TaRhZn2 (Cmm2) by TM => D(E) averaged from about 0.4 eV below to about 0.4 eV above EF 0.454 states/eV per atom
TaW5Mo2 (I4/mmm), neutral Mo antisite on the W site (next to 8 W), 32 atoms/cell by r²SCAN+SOC => D(E) averaged from about 0.4 eV below to about 0.4 eV above EF 0.401 states/eV per atom